Simulation summary

We ran r2SCAN+rVV10 on the reaction MoO2Cl2 → MoO2Cl* + Cl* at a full inhibitor layer of (dimethylamino)trimethylsilane (bound by SiMe3(NMe2) + H* → SiC3H9* + C2H7N; 3.1 per nm²) on hydroxylated m-HfO<sub>2</sub>(-111) (2.3 terminal OH/nm², 2.3 bridging OH/nm²) (A = 1.31 nm² per cell) (remark: not checked against measurements; the top may be a constrained point on the way into the layer; the top of the way in, as none of the reaction's own was located) and found that its apparent activation energy relative to the separated reactants is 0.23 eV.